First-principles data

crystal & symmetry & functional & ρ [g/cm^3] & formation energy with respect to competing phases [meV per atom] \\
\hline
triclinic CH$_3$PCl$_3$ & P1, No. 1 & r2SCAN+D4 & 1.54 & 27 \\